Computed values

According to EAM (force field), Fe3Co2Ni (Cmmm) (uniaxial strain ∥ [100]: -3%) (remark: doubtful: it relaxed to a cell whose proportions differ from the given one's by over 8%) has a strain energy E_s of 4.284 meV atom⁻¹ and a stress along the uniaxial loading direction (positive for tension) of -3.815 GPa.
At the PET-OMAD-S (machine-learned potential) level, InGaAl2O6 (R3) (uniaxial strain ∥ [0001]: -1%) shows a strain energy E_s of 0.813 meV atom⁻¹ and a stress along the uniaxial loading direction (positive for tension) of -2.789 GPa.